DFT results

Q: What does r2SCAN meta-GGA give for LuAg2 (I4/mmm)?
A: The g(E_F) is 0.32 per eV per atom.

Q: What does r2SCAN meta-GGA give for NiAuZn3 (P21/m)?
A: The Fermi-level density of states g(E_F) in the presence of SOC is 0.29 per eV per atom.

Task: estimate the r2SCAN meta-GGA result for monoclinic La3Rh4Ge2 (C2/m).
Answer: Ge 4s orbital occupancy per atom 1.3, germanium 4s band centre (filled states only, Fermi level at zero) -9.16 eV, Ge 4p orbital occupancy per atom 2.7 and germanium 4p band centre (filled states only, Fermi level at zero) -3.16 eV

Task: estimate the r2SCAN meta-GGA result for tetragonal Ca2Rh3IrAs4 (P-4m2).
Answer: imaginary dielectric function ε_2 (interband only) at 0.5 eV 61, imaginary dielectric function ε_2 (interband only) at 0.75 eV 45, imaginary dielectric function ε_2 (interband only) at 1 eV 29, imaginary dielectric function ε_2 (interband only) at 1.25 eV 24, imaginary dielectric function ε_2 (interband only) at 1.5 eV 22 and imaginary dielectric function ε_2 (interband only) at 2 eV 13

Q: What does r2SCAN with spin–orbit coupling give for sulvanite-type Cu3TaS4?
A: The valence-band spin-orbit splitting Δ_SO is 0.054 eV, the spin splitting of the valence band is 0.00 meV, the conduction-band spin splitting is 11 meV and the spin-splitting coefficient α for conduction electrons is 0.21 eV Å.

Task: estimate the r2SCAN meta-GGA result for tetragonal Hf4AlSn (I422).
Answer: average interband contribution to Im(ε) in the 800–2500 nm range 25

Q: What does r2SCAN+rVV10 give for monoclinic Na2PaPo3 (C2/m)?
A: The Pa–Po nearest-neighbor distance is 3.17 Å and the Na–Po nearest-neighbor distance is 3.22 Å.

Q: What does r2SCAN meta-GGA give for hexagonal Mg2Ni?
A: The minimum Ni–Ni interatomic distance is 2.58 Å and the Mg–Ni nearest-neighbor distance is 2.63 Å.

Task: estimate the r2SCAN+rVV10 shifted to the HSE06 gap result for tetragonal Cs2RbTaTe4 (I-42m).
Answer: n(0) 2.27, clamped-ion dielectric permittivity ε(∞) 5.15, index of refraction at 589 nm 2.70, long-wavelength refractive-index anisotropy 0.016, refractive-index anisotropy at 589 nm 0.133 and direct optical absorption onset E_onset at 1 μm⁻¹ 2.13 eV

Q: What does r2SCAN meta-GGA give for orthorhombic YSc2Au4Si4 (Immm)?
A: The C11 is 200 GPa, the C12 is 87.7 GPa, the C13 is 81.4 GPa, the C22 is 226 GPa, the C23 is 91.1 GPa and the C33 is 209 GPa.

Task: estimate the r2SCAN+rVV10 result for triclinic C15H9F5N2O (P-1).
Answer: calculated bandgap energy 2.2 eV

Task: estimate the r2SCAN meta-GGA result for cubic ScZrNiIr (F-43m).
Answer: Fermi-level density of states g(E_F) in the presence of SOC 0.69 per eV per atom and E_coh with spin-orbit coupling 5.88 eV/atom

Task: estimate the r2SCAN meta-GGA result for monoclinic NiIr3Ge4 (Pm).
Answer: V_zz at the Ni nucleus 3.12 ×10²¹ V/m², nickel electric field gradient (EFG) asymmetry parameter 0.67, abs(C_Q) for Ni 12.2 MHz and max. NQR freq. (Ni) 6.55 MHz

Task: estimate the r2SCAN meta-GGA result for orthorhombic ordered W0.25Mo0.75 (Cmmm).
Answer: bulk elastic modulus 284 GPa

Task: estimate the r2SCAN+U shifted to the HSE06 gap result for triclinic Ba10MgMn6O24F2 (P1).
Answer: n(589 nm) nearly ⊥ bc 1.93, index of refraction at 11° to the b-axis for a wavelength of 589 nm 1.94 and n(589 nm) nearly ⊥ ab 1.97

Task: estimate the r2SCAN meta-GGA result for orthorhombic CaPdAl (Pbcm).
Answer: σ_abs/V for a small spherical nanoparticle in water at λ = 400–700 nm 27 μm²/μm³ and σ_abs/V for a small spherical nanoparticle in water at λ = 700–1350 nm 5.2 μm²/μm³